Simulation summary

In-Ga-Zn oxide (amorphous, 1:3:2 metal atomic ratio), O atom (of a hydroxyl; neighbours Zn at 2.07 Å (which has 4 O), In at 2.12 Å (5 O); H at 0.974 Å; 0.97 Å from the defect) at interstitial H (charge +1; as a hydroxyl; nearest metals Zn at 2.4 Å, Zn at 2.5 Å, In at 2.6 Å, Ga at 2.6 Å and In at 2.7 Å) by r²SCAN (remark: not checked against measurements; a learned potential made the glass; without the cell's charged background, about 0.2 eV higher per unit of positive charge; with the core hole its sign may differ) => initial-state contribution to the O 1s binding energy shift from the average over O atoms in the defect-free film 0.34 eV, O 1s binding energy shift in the initial-state approximation, relative to the same atom without the defect 1.04 eV